First-principles data

compound & system & theory & remark & result \\
\hline
Cl on O's site in amorphous In-Zn oxide (In:Zn = 1:2) & at an O site originally bonded to Zn at 2.02 Å, Zn at 2.04 Å, In at 2.09 Å, In at 2.16 Å, Fermi level at the conduction band minimum, against ½Cl2 and ½O2 & HSE06 (relaxed in HSE06) & a learned potential made the glass; not checked against measurements; one site in one model & E$_f$ (q = +1) 1.46 eV; E$_f$ (q = -1) 3.93 eV \\
the reaction CHCHCHCH* → CHCHCHC* + H* on Mo(110) & - & RPBE//rev-vdW-DF2 & not checked against measurements & energy of reaction with all species adsorbed separately -0.35 eV \\
hydroxylated monoclinic ZrO$_2$(-111), with 4.5 bridging OH per nm², after replacing 3.0 OH per nm² by Br & reaction OH(surface) + HBr(g) → Br(surface) + H2O(g), 1.33 nm² surface cell & RPBE//r2SCAN+rVV10 & not checked against measurements & mean energy of reaction for building up this coverage from zero -0.40 eV; average ΔE of reaction over the coverage range from 1.5 per nm² to the present coverage -0.22 eV \\
decomposition of adsorbed CHC to adsorbed C2 and adsorbed H on the silicon-terminated (10-11) face of hexagonal MoSi$_2$ & - & harmonic transition-state theory on optB88-vdW//rev-vdW-DF2 & the same calculation in rev-vdW-DF2 missed its lab check on barriers; the barrier may be too low, as DFT didn't follow the whole path & log10 k$_{fwd}$ (s⁻¹) at 200 °C -3.8; log10 k$_{fwd}$ (s⁻¹) at 300 °C -0.8; log10 k$_{fwd}$ (s⁻¹) at 400 °C 1.4; log10 of the reverse rate coefficient in s⁻¹ per surface site at 300 °C, for unit coverages of the reacting species 6.6 \\
Si_3≡Si• defect near the interface of the Hf$_{0.5}$Zr$_{0.5}$O$_2$/SiO$_2$/Si(001) stack & in the silicon layer, 0.7 Å away from interface 4 with SiO$_2$, bottom (001) face & HSE & one site in one model & net spin magnetic moment in charge state 0 1 μ_B; nearest-neighbor distance of the Si atom, to Si, charge state 0 2.328 Å; partial charge of the silicon atom from intrinsic atomic orbitals, charge state 0 -0.05 e; maximum Hirshfeld spin moment on a single atom (Si), charge state 0 0.55 μ_B \\
gas-phase reaction Mo(OiPr)4 → Mo(OH)(OiPr)3 + propene & - & r2SCAN-D4//PBE0-D3(BJ) & not checked against measurements; a ground state's spin is unsure & reaction enthalpy ΔH$_r$ at T = 298 K 76.0 kJ mol⁻¹ \\
gas-phase DEA process e⁻ + B(SH) → B + SH⁻ & - & CCSD(T)//ωB97X-D3(BJ) & not checked against measurements & thermochemical reaction threshold ΔE(0 K) 1.82 eV \\
diamond cubic Si & In$_\text{Si}$-v$_\text{Si}$ associate, charge 0, spin 1/2, about C2h symmetry, nucleus: Si with 4 Si at 2.35 to 2.36 Å, 3.91 Å from the atom with the most spin, mean of 4 alike & HSE & sensitive to the k-mesh; the isotropic part lacks core polarization & isotropic part of the ²⁹Si hyperfine tensor -9.84 MHz; anisotropic ²⁹Si hyperfine constant b (A∥ = a + 2b) -2.77 MHz \\
a-InGaZnO$_4$ (cooling rate 3 K/ps) & O atom (bonded to 1 In and 3 Zn; 3.65 Å from the defect) at an O vacancy (charge +2; the missing O was bonded to 1 In, 2 Ga and 1 Zn; nearest metals In at 2.2 Å, Zn at 2.4 Å, Ga at 2.5 Å, Ga at 2.8 Å and In at 3.1 Å) & LAK on r2SCAN geometries & such values missed their lab check; a learned potential made the glass & C_Q (e²qQ/h) of ¹⁷O -1.53 MHz \\
clean Ru(0001) & inhibitor layer of iodoethane (bound by EtI → C2H4* + I* + ½ H2), 1.57 nm² supercell & optB88-vdW//r2SCAN+rVV10 & r2SCAN+rVV10 missed its lab check on layers' densities and losses; the first product reacted further & coverage at saturation, defined by site exhaustion or by further molecules gaining over 1.9 eV less than the first 2.5 molecules per nm² \\
loss of H⁺ from the neutral complex [Ti(OH)$_3$(H$_2$O)$_3$] to give [Ti(OH)$_4$(H$_2$O)$_2$]⁻ in water & - & r2SCAN-D4/SMD//B3LYP-D4 with 12 explicit outer waters & the same calculation in ωB97M-V/SMD missed its lab check; the method's mean absolute error on like measurements is 2.6 log units & acid dissociation constant (pKa) at 25 °C 9.9 \\
a free-standing (-111) film of 5 cation layers cut from monoclinic (P21/c) Hf0.5Zr0.5O2 & Hf and Zr in alternate planes, with 2 × (O replaced by NH) on each face per 44 Å² cell & r2SCAN+rVV10 & the same calculation in HSE06 missed its lab check; sensitive to the arrangement of H; the k-mesh can miss a band edge & ionisation energy from the bulk band edge (mean of both faces) 6.10 eV \\